## aqueous cleavage of the Si-O bond of SiF-O at a corner of the cube Si8O12, whose other corners bear H (a cluster model of SiO2) by water, pure water, 3 explicit water molecules added, associative alternative to the lowest pathway identified
ωB97M-V/SMD//B3LYP-D4 results
remark: this method missed its lab check
free energy of activation ΔG_act (25 °C, max. rise from reactants or any prior minimum): 65.0 kJ/mol

## HF-induced splitting of SiH(OH)2-GeH3 (SiGe model cluster) at its Si–Ge bond under aqueous conditions, associative attack at 1 molar etchant, with 3 more water molecules included explicitly
ωB97M-V/C-PCM//B3LYP-D4 results
remark: this method missed its lab check; ωB97M-V's barriers for Ge and SiGe are far above those from measured etch rates
free energy of activation ΔG_act (25 °C, max. rise from reactants or any prior minimum): 66.0 kJ/mol
log10 of the per-bond transition state theory rate in s⁻¹ at 25 °C in 1 M etchant: 1.2

## the aqueous oxidation of the Si-Si bond of SiH(SiH3)2-SiH3 (a cluster model of silicon) by peracetic acid, 3 further explicit waters, etchant at 1 mol/L, one-step oxidation
r2SCAN-D4/SMD//B3LYP-D4 results
remark: this method missed its lab check
free energy of activation ΔG_act (25 °C, max. rise from reactants or any prior minimum): 67.4 kJ/mol
log10 of the per-bond transition state theory rate in s⁻¹ at 25 °C in 1 M etchant: 1.0

## NH3-assisted Si(NHSiH3)2(OH)-NHSiH3 + H2O reaction (aqueous Si–N cleavage, silicon nitride cluster model), associative attack at 1 molar etchant, with 3 more water molecules included explicitly
PBE0-D3(BJ)/SMD//B3LYP-D4 results
remark: this method missed its lab check; ωB97M-V's Si-N barriers are far below those from measured etch rates
free energy of activation ΔG_act (25 °C, max. rise from reactants or any prior minimum): 66.2 kJ/mol
log10 of the per-bond transition state theory rate in s⁻¹ at 25 °C in 1 M etchant: 1.2

## splitting of the germanium model compound Ge(GeH3)(OH)2-GeH3 at the Ge-Ge bond by the NH2O⁻ anion in water, associative attack at 1 molar etchant, with 3 more water molecules included explicitly
ωB97M-V/C-PCM//B3LYP-D4 results
remark: this method missed its lab check; ωB97M-V's barriers for Ge and SiGe are far above those from measured etch rates
free energy of activation ΔG_act (25 °C, max. rise from reactants or any prior minimum): 67.4 kJ/mol
log10 of the per-bond transition state theory rate in s⁻¹ at 25 °C in 1 M etchant: 1.0

## Si–Si bond cleavage by water in the Si cluster model SiHF2-SiH3 in the aqueous phase, associative mechanism, in pure water, 3 extra water molecules treated explicitly
DLPNO-CCSD(T)/CBS//B3LYP-D4 plus ωB97M-V/SMD solvation results
remark: this method missed its lab check
free energy of activation ΔG_act (25 °C, max. rise from reactants or any prior minimum): 100.3 kJ/mol
base-10 logarithm of the per-bond Eyring rate (s⁻¹) in neat water at 25 °C: -4.8

## HF-induced splitting of SiH2(OH)-SnH3 (SiGeSn model cluster) at its Si–Sn bond under aqueous conditions, associative attack at 1 molar etchant, with 3 more water molecules included explicitly
ωB97M-V/SMD//B3LYP-D4 results
remark: this method missed its lab check
free energy of activation ΔG_act (25 °C, max. rise from reactants or any prior minimum): 55.9 kJ/mol
log10 of the per-bond transition state theory rate in s⁻¹ at 25 °C in 1 M etchant: 3.0
base-10 logarithm of the second-order rate constant per bond in L/(mol·s) from the Eyring equation at 25 °C and infinite dilution: 3.0

## the aqueous cleavage of the Si-H bond of Si(OH)3-H by F⁻, 3 further explicit waters, etchant at 1 mol/L, associative path
r2SCAN-D4/SMD//B3LYP-D4 results
remark: this method missed its lab check
free energy of activation ΔG_act (25 °C, max. rise from reactants or any prior minimum): 55.9 kJ/mol
log10 of the per-bond transition state theory rate in s⁻¹ at 25 °C in 1 M etchant: 3.0

## HF-induced splitting of GeH3-SnH3 (GeSn model cluster) at its Ge–Sn bond under aqueous conditions, 3 extra explicit H2O, [etchant] = 1 M, direct, adduct-free alternative to the lowest pathway found
LC-ωPBE-D3(BJ)/SMD//B3LYP-D4 results
remark: this method missed its lab check; rough, as a constrained structure stands in for a saddle
free energy of activation ΔG_act (25 °C, max. rise from reactants or any prior minimum): 167.0 kJ/mol

## Ge–H bond cleavage in the germanium cluster model GeH(GeH3)(OH)-H by OH⁻ in aqueous solution, associative attack at 1 molar etchant, with 3 more water molecules included explicitly
ωB97M-V/SMD//B3LYP-D4 results
remark: this method missed its lab check; ωB97M-V's barriers for Ge and SiGe are far above those from measured etch rates
free energy of activation ΔG_act (25 °C, max. rise from reactants or any prior minimum): 105.7 kJ/mol
log10 of the per-bond transition state theory rate in s⁻¹ at 25 °C in 1 M etchant: -5.7
base-10 logarithm of the second-order rate constant per bond in L/(mol·s) from the Eyring equation at 25 °C and infinite dilution: -5.7

## the aqueous cleavage of the Si-Ge bond of SiH(GeH3)F-GeH3 (a cluster model of SiGe) by OH⁻, 3 further explicit waters, etchant at 1 mol/L, an alternative to the lowest path found, associative path
ωB97M-V/C-PCM//B3LYP-D4 results
remark: this method missed its lab check; rough, as a constrained structure stands in for a saddle; ωB97M-V's barriers for Ge and SiGe are far above those from measured etch rates
free energy of activation ΔG_act (25 °C, max. rise from reactants or any prior minimum): 46.5 kJ/mol

## the aqueous cleavage of the Si-N bond of Si(NH2)3-NHSiH3 (a cluster model of silicon nitride) by acid hydrolysis with H3O⁺, 3 further explicit waters, etchant at 1 mol/L, an alternative to the lowest path found, associative path
ωB97M-V/C-PCM//B3LYP-D4 results
remark: this method missed its lab check; ωB97M-V's Si-N barriers are far below those from measured etch rates
free energy of activation ΔG_act (25 °C, max. rise from reactants or any prior minimum): 78.0 kJ/mol

## aqueous cleavage of the Ge-O bond of GeH2(GeH3)-OH (a cluster model of germanium) by H2O2 (keeping its O-O bond), associative attack at 1 molar etchant, with 3 more water molecules included explicitly
PBE0-D3(BJ)/SMD//B3LYP-D4 results
remark: this method missed its lab check
free energy of activation ΔG_act (25 °C, max. rise from reactants or any prior minimum): 91.9 kJ/mol
log10 of the per-bond transition state theory rate in s⁻¹ at 25 °C in 1 M etchant: -3.3

## F⁻-induced Ge–Sn bond scission in the GeSn model cluster Ge(OH)3-SnH3 in water, associative attack at 1 molar etchant, with 3 more water molecules included explicitly
r2SCAN-D4/SMD//B3LYP-D4 results
remark: this method missed its lab check
free energy of activation ΔG_act (25 °C, max. rise from reactants or any prior minimum): 86.6 kJ/mol
log10 of the per-bond transition state theory rate in s⁻¹ at 25 °C in 1 M etchant: -2.4

## F⁻-induced Si–N bond scission in the SiBN model cluster Si(NH2)3-NHBH2 in water, associative attack at 1 molar etchant, with 3 more water molecules included explicitly
ωB97M-V/SMD//B3LYP-D4 results
remark: this method missed its lab check; ωB97M-V's Si-N barriers are far below those from measured etch rates
free energy of activation ΔG_act (25 °C, max. rise from reactants or any prior minimum): 114.9 kJ/mol
log10 of the per-bond transition state theory rate in s⁻¹ at 25 °C in 1 M etchant: -7.3
base-10 logarithm of the second-order rate constant per bond in L/(mol·s) from the Eyring equation at 25 °C and infinite dilution: -7.3

## Si–O hydrolysis (cluster: Si(OH)3-OSiH3, model for: SiO2, reagent and solvent: water), pure water, 6 explicit water molecules added, associative alternative to the lowest pathway identified
LC-ωPBE-D3(BJ)/SMD//B3LYP-D4 results
remark: this method missed its lab check
free energy of activation ΔG_act (25 °C, max. rise from reactants or any prior minimum): 77.3 kJ/mol

## the aqueous cleavage of the Si-C bond of Si(OH)2F-CH2SiH3 (a cluster model of SiC or SiCO) by water, 3 further explicit waters, in pure water, associative path
PBE0-D3(BJ)/SMD//B3LYP-D4 results
remark: this method missed its lab check
free energy of activation ΔG_act (25 °C, max. rise from reactants or any prior minimum): 165.7 kJ/mol
base-10 logarithm of the per-bond Eyring rate (s⁻¹) in neat water at 25 °C: -16.2

## aqueous-phase reaction of NH2O⁻ with SiH2(SiH3)-SiH3 (Si cluster model) that breaks the Si-Si bond, 3 extra explicit H2O, [etchant] = 1 M, associative alternative to the lowest pathway found
ωB97M-V/C-PCM//B3LYP-D4 results
remark: this method missed its lab check
free energy of activation ΔG_act (25 °C, max. rise from reactants or any prior minimum): 65.7 kJ/mol

## Si-Si bond hydrolysis (Si cluster model: Si(SiH3)F2-SiH3, assisting ion: F⁻, solvent: water), 3 extra explicit H2O, [etchant] = 1 M, associative alternative to the lowest pathway found
PBE0-D3(BJ)/SMD//B3LYP-D4 results
remark: this method missed its lab check
free energy of activation ΔG_act (25 °C, max. rise from reactants or any prior minimum): 64.6 kJ/mol

## Si–C scission (cluster: Si(OSiH3)2(OH)-CH3, model for: low-k OSG, etchant: aq. OH⁻), associative attack at 1 molar etchant, with 3 more water molecules included explicitly
LC-ωPBE-D3(BJ)/SMD//B3LYP-D4 results
remark: this method missed its lab check
free energy of activation ΔG_act (25 °C, max. rise from reactants or any prior minimum): 152.6 kJ/mol
log10 of the per-bond transition state theory rate in s⁻¹ at 25 °C in 1 M etchant: -13.9

## oxidative attack of HO2⁻ on the Ge–H bond of the germanium model cluster GeH(GeH3)2-H in water, 1 further explicit water, etchant at 1 mol/L, one-step oxidation
r2SCAN-D4/SMD//B3LYP-D4 results
remark: this method missed its lab check; with so few waters the separated reactants lie too high, so the etchant seems too reactive; ωB97M-V's barriers for Ge and SiGe are far above those from measured etch rates
free energy of activation ΔG_act (25 °C, max. rise from reactants or any prior minimum): 78.7 kJ/mol
log10 of the per-bond transition state theory rate in s⁻¹ at 25 °C in 1 M etchant: -1.0

## oxidation of the Ge-Si bond in the SiGe cluster model Ge(SiH3)2F-SiH3 by aqueous peracetic acid, extra explicit H2O: 3, etchant: 1 mol/L, reaction type: multistep oxidation
ωB97M-V/C-PCM//B3LYP-D4 results
remark: this method missed its lab check; ωB97M-V's barriers for Ge and SiGe are far above those from measured etch rates
free energy of activation ΔG_act (25 °C, max. rise from reactants or any prior minimum): 92.6 kJ/mol
log10 of the per-bond transition state theory rate in s⁻¹ at 25 °C in 1 M etchant: -3.4

## aqueous cleavage of the Si-O bond of Si(OH)3-OSi(OH)3 (a cluster model of SiO2) by water (helped by NH4⁺), 3 extra explicit H2O, [etchant] = 1 M, associative alternative to the lowest pathway found
ωB97M-V/C-PCM//B3LYP-D4 results
remark: this method missed its lab check
free energy of activation ΔG_act (25 °C, max. rise from reactants or any prior minimum): 93.6 kJ/mol

## the aqueous oxidation of the Si-H bond of Si(SiH3)F2-H (a cluster model of silicon) by H2O2, 3 further explicit waters, etchant at 1 mol/L, multistep oxidation
ωB97M-V/SMD//B3LYP-D4 results
remark: this method missed its lab check; probably too high, as this functional overestimates saddles with a long O-O bond
free energy of activation ΔG_act (25 °C, max. rise from reactants or any prior minimum): 97.2 kJ/mol
log10 of the per-bond transition state theory rate in s⁻¹ at 25 °C in 1 M etchant: -4.2
base-10 logarithm of the second-order rate constant per bond in L/(mol·s) from the Eyring equation at 25 °C and infinite dilution: -4.2

## aqueous-phase Si–O bond cleavage by H2O in the Si(OH)3-OGe(OH)3 model cluster for the oxide of SiGe, pure water, 3 explicit water molecules added, associative alternative to the lowest pathway identified
ωB97M-V/C-PCM//B3LYP-D4 results
remark: this method missed its lab check
free energy of activation ΔG_act (25 °C, max. rise from reactants or any prior minimum): 89.4 kJ/mol

## Si-Ge bond oxidation by H2O2(aq) (SiGe under native oxide, cluster model Si(OSiH3)3-GeH3), with 3 more explicit water molecules and 1 mol dm⁻³ etchant, oxidation in more than one step, not the most favourable route found
r2SCAN-D4/SMD//B3LYP-D4 results
remark: this method missed its lab check; a structure keeps a stray imaginary mode; ωB97M-V's barriers for Ge and SiGe are far above those from measured etch rates
free energy of activation ΔG_act (25 °C, max. rise from reactants or any prior minimum): 60.8 kJ/mol

## wet-etch step in which liquid water breaks the Si-H bond of the silicon model cluster SiH(SiH3)2-H, no further explicit waters, etchant at 1 mol/L, direct path with no adduct
LC-ωPBE-D3(BJ)/SMD//B3LYP-D4 results
remark: this method missed its lab check
free energy of activation ΔG_act (25 °C, max. rise from reactants or any prior minimum): 184.0 kJ/mol
base-10 logarithm of the per-bond Eyring rate (s⁻¹) in neat water at 25 °C: -19.4

## aqueous cleavage of the Si-O bond of SiF3-OB(OH)3⁻ (a cluster model of borosilicate glass) by HF with H3O⁺, 3 additional explicit water molecules, 1 M preassociated etchant, associative pathway
PBE0-D3(BJ)/SMD//B3LYP-D4 results
remark: this method missed its lab check
free energy of activation ΔG_act (25 °C, max. rise from reactants or any prior minimum): 32.5 kJ/mol
log10 k (Eyring, per bond, k in s⁻¹, 25 °C, 1 M preassociated etchant): 7.1

## breaking of the Si–N bond by an aqueous F⁻ ion in a Si(OSiH3)2(NH2)-NHSiH3 cluster representing silicon oxynitride, 3 extra explicit H2O, [etchant] = 1 M, associative alternative to the lowest pathway found
ωB97M-V/C-PCM//B3LYP-D4 results
remark: this method missed its lab check; ωB97M-V's Si-N barriers are far below those from measured etch rates
free energy of activation ΔG_act (25 °C, max. rise from reactants or any prior minimum): 91.7 kJ/mol

## Ge–H bond cleavage in the germanium cluster model Ge(GeH3)2F-H by HF2⁻ in aqueous solution, associative attack at 1 molar etchant, with 3 more water molecules included explicitly
ωB97M-V/C-PCM//B3LYP-D4 results
remark: this method missed its lab check; ωB97M-V's barriers for Ge and SiGe are far above those from measured etch rates
free energy of activation ΔG_act (25 °C, max. rise from reactants or any prior minimum): 122.4 kJ/mol
log10 of the per-bond transition state theory rate in s⁻¹ at 25 °C in 1 M etchant: -8.7

## the aqueous oxidation of the Si-Ge bond of Si(OSiH3)2(GeH3)-GeH3 (a cluster model of SiGe under its native oxide) by HO2⁻, 3 further explicit waters, etchant at 1 mol/L, multistep oxidation
PBE0-D3(BJ)/SMD//B3LYP-D4 results
remark: this method missed its lab check; rough, as its top isn't a saddle; ωB97M-V's barriers for Ge and SiGe are far above those from measured etch rates
free energy of activation ΔG_act (25 °C, max. rise from reactants or any prior minimum): 37.0 kJ/mol
log10 of the per-bond transition state theory rate in s⁻¹ at 25 °C in 1 M etchant: 6.3

## Si–O hydrolysis (cluster: SiF3-OSiF3, model for: SiO2, reagent and solvent: water), associative mechanism, in pure water, 3 extra water molecules treated explicitly
LC-ωPBE-D3(BJ)/SMD//B3LYP-D4 results
remark: this method missed its lab check
Gibbs free energy of activation ΔG‡ at 25 °C for the greatest climb from the reactants or any previously reached minimum (whether or not on the path): 34.8 kJ/mol
base-10 logarithm of the per-bond Eyring rate (s⁻¹) in neat water at 25 °C: 6.7